Calculated properties

crystal & system & method & remark & optical transition level for charge -2 → -3 above E_V of 4H-SiC [eV] & lattice relaxation energy following the vertical -2 → -3 transition [eV] & optical transition level for charge -3 → -2 above E_V of 4H-SiC [eV] & lattice relaxation energy following the vertical -3 → -2 transition [eV] & ΔQ = (Σ m_i ΔR_i²)^½ between charge states -2 and -3 [amu^½ Å] \\
\hline
near-interface V_Si at SiO2/4H-SiC(1-100) & at a depth of 3.8 Å in the 4H-SiC from interface 2, site bound to 4 C & HSE06 hybrid DFT & one site in one model; this method missed its lab check & 3.23 & 0.36 & 2.51 & 0.36 & 0.8 \\